Computed values

wurtzite AlN, Si–Sc defect pair (Si(Al)–Sc(Al)), charge -1, C1 symmetry, atom: the defect's Si, with 3 N, 1 Al and 1 Sc as neighbours; HSE06 at r2SCAN's lattice; Einstein wavenumber ν̃_E in the stiffest direction with the remaining atoms held fixed 558 cm^-1